DFT results

crystal  space group  case  method  remark  result
Mg3TiRh4  R-3m  neutral Rh-on-Ti antisite, 32 atoms per supercell, pure elements as reference  BLYP  doubtful: it includes the strain energy of another functional's geometry  formation energy E_f 2.86 eV
AgCu2SbTe4  I-42m  neutral missing Sb atom, supercell size: 40 atoms  HSE06  -  mean density of states in a window of roughly ±0.4 eV centred on EF 0.328 states/eV per atom
Ta2Pd4Au3  C2/m  -  LDA  -  mean density of states in a window of roughly ±0.2 eV centred on EF 0.337 states/eV per atom
BaPdSi3  I4mm  Bi-on-Si substitution (5-fold site), substitution level 1/15  PET-OMat-S (machine-learned potential)  -  substitution energy E_sub 0.36 eV
SnSeTe  C2/m  (110)-oriented surface, 7.6-Å-thick slab  TM  -  calculated VBM–CBM gap 0.00 eV
HgZn2SSe2  Imm2  -  HSE06  -  calculated widest DOS gap near the Fermi level EF 1.382 eV; calculated E_LUMO − E_HOMO 1.382 eV
InClBr2  C2  neutral Br-on-Cl antisite, 32 atoms per supercell, pure elements as reference  r2SCAN+D3(BJ)  -  formation energy E_f 0.30 eV
CoPd2  I4/mmm  (001) surface, 22.2 Å film  r2SCAN+rVV10  -  mean density of states in a window of roughly ±0.2 eV centred on EF 0.704 states/eV per atom; spin polarization near the Fermi level -56.87 %; largest on-site spin moment 2.265 μ_B